Calculated properties

crystal	system	method	remark	segregation energy from a substitutional site in bulk Ru (negative if bound) [eV]
Si at the (11-22)[1-100] symmetric tilt grain boundary of hcp Ru	Ru substitutional site, 1.2 Å off the boundary plane, 1 solute/0.95 nm²	r2SCAN	this method missed its lab check	-0.33